HSE run on Ru₂Co₂NiAl₅ (Amm2, no. 38) finished: near-Fermi-level density of states (DOS, window half-width ≈ 0.2 eV) = 0.195 states/eV per atom, spin polarization ratio near the Fermi energy = 6.09 %, largest atomic spin magnetic moment = 1.006 μ_B
optB86b-vdW run on CdSn₄Te₅ (I4/m, no. 87) finished: near-Fermi-level density of states (DOS, window half-width ≈ 0.2 eV) = 0.129 states/eV per atom